DFT results

According to rev-vdW-DF2, Mo(C2H5)I3/Mo(110) (remark: this method missed its lab check; some starts fell apart, so it may be short-lived) has an energy of formation from Mo(s), CH4(g), HI(g) and H2(g) of -5.45 eV.
At the r2SCAN+rVV10//rev-vdW-DF2 level, Cp adsorbed on Si/Ti-terminated C54-TiSi2(131) (axes a < b < c) (remark: the same calculation in rev-vdW-DF2 missed its lab check) shows an E_form using CH4 gas and H2 gas as references of 4.55 eV.
According to rev-vdW-DF2, the cyclic adsorbate cyclo[C(CHCH)CCHCHCH] on an Ir(211) slab (remark: this method missed its lab check) has an E_form using CH4 gas and H2 gas as references of 5.85 eV.
According to r2SCAN+rVV10//rev-vdW-DF2, SiH2Cl adsorbed on the Co/Si-terminated CoSi2(110) surface (remark: the same calculation in rev-vdW-DF2 missed its lab check) has a formation energy referenced to gas-phase SiH4, HCl and H2 of -2.12 eV.
According to HSE, one added water molecule (whole or as two hydroxyls) in amorphous In-Zn oxide (In:Zn = 5:1) (at a site beside a void where it rests at charge 0 as two hydroxyls, with O bonded to In at 2.17 Å, In at 2.30 Å, In at 2.34 Å, and O bonded to In at 2.17 Å, In at 2.32 Å, In at 2.58 Å, Fermi level at the conduction band minimum, against water vapour) (remark: a learned potential made the glass; not checked against measurements, and a related check on crystals missed; without dispersion; one site in one model) has an E_f (q = 0) of -0.95 eV.
At the r²SCAN level, one added water molecule (whole or as two hydroxyls) in amorphous In-Zn oxide (In:Zn = 1:5) (at a site beside a void where it rests at charge 0 as two hydroxyls, with O bonded to Zn at 2.05 Å, Zn at 2.06 Å, Zn at 2.21 Å, and O bonded to Zn at 1.95 Å, Zn at 2.01 Å, Zn at 2.05 Å, Fermi level at the conduction band minimum, against water vapour) (remark: a learned potential made the glass; not checked against measurements, and a related check on crystals missed; without dispersion; one site in one model; includes a lasting rearrangement of the glass) shows an E_f (q = 0) of -0.36 eV.
According to DD-PBE0, O_i in a-In-Zn-O (In:Zn = 1:3) (at a site where it rests at charge 0 as a peroxide ion, with O bonded to Zn at 2.07 Å, In at 2.28 Å, In at 2.41 Å, and O bonded to Zn at 2.05 Å, Zn at 2.10 Å, In at 2.22 Å, Fermi level at the conduction band minimum, against ½O2) (remark: a learned potential made the glass; not checked against measurements, and a related check on crystals missed; a single hole may be bound too weakly; one site in one model) has an E_f (q = -1) of -0.09 eV.
At the HISS level, an interstitial O2 molecule in a-InGaZnO of composition In:Ga:Zn = 2:1:3 (void-adjacent sites (mean), Fermi energy at the CB minimum, w.r.t. O2 gas) (remark: a learned potential made the glass; not checked against measurements, and a related check on crystals missed; without dispersion) shows an E_f (q = 0) of 1.63 eV, an E_f (q = -1) of 0.40 eV and an E_f (q = -2) of -0.69 eV.
At the optB88-vdW//rev-vdW-DF2 level, Co(CH2CHCH2)(CO) adsorbed on the Co/Si-terminated CoSi(100) surface (remark: the same calculation in rev-vdW-DF2 missed its lab check) shows an energy of formation from Co(s), CH4(g), H2O(g) and H2(g) of 3.12 eV.
According to rev-vdW-DF2, SiClI2 adsorbed on the Si/Ti-terminated Ti5Si3(0001) surface (remark: this method missed its lab check; the program warned about an electronic state; some starts fell apart, so it may be short-lived) has a formation energy referenced to gas-phase HCl, SiH4, HI and H2 of -5.40 eV.
According to r²SCAN, self-trapped holes (a peroxide at charge +2) in amorphous In-Ga-Zn oxide (In:Ga:Zn = 1:1:2) (on atoms within a few Å of an O site at the top of the valence band, originally bonded to Zn at 1.95 Å, Zn at 2.02 Å, In at 2.12 Å, In at 2.35 Å, Fermi level at the conduction band minimum, against the perfect film) (remark: a learned potential made the glass; not checked against measurements, and a related check on crystals missed; one site in one model; the holes would rather be in the valence band) has an E_f (q = +2) of 3.43 eV.
According to DD-PBE0, a single Cl-for-O substitution in an amorphous oxide with cation composition In:Ga:Zn = 1:3:2 (O site with bonds to Ga (1.82, 1.88 Å) and Zn (1.94 Å) before defect formation, εF at the CBM, μ = ½E(Cl2) and ½E(O2)) (remark: a learned potential made the glass; not checked against measurements; one site in one model; the ion has left its site, so it's more like an interstitial near a neutral vacancy) has an E_f (q = -1) of 2.52 eV.